{"formula": "Ge-doped wurtzite ZnO with Ge on 2.08% of cation sites and charge-compensating vacancies on 2.08% of cation sites", "case": "zero external stress, random alloy modelled by one Zn46GeO48 SQS", "xc": "r2SCAN+rVV10", "density ρ [g/cm3]": 5.685, "effective frequency of polar phonons polarized perpendicular to c [cm^-1]": 391, "ω_eff,∥ of the polar phonons (∥ c) [cm^-1]": 366}
{"formula": "H2O2* → 2 OH* on CO-precovered Ir(111) (7.8 CO/nm²)", "case": "1.03 nm² surface supercell", "xc": "optB88-vdW//rev-vdW-DF2", "remark": "the same calculation in rev-vdW-DF2 missed its lab check on clean surfaces' barriers; the layer rearranges into a higher form than its reference, and a lower one may exist; it binds differently on the clean surface", "difference in gas-referenced transition-state energy between the covered and clean surfaces (covered − clean) [eV]": 0.24}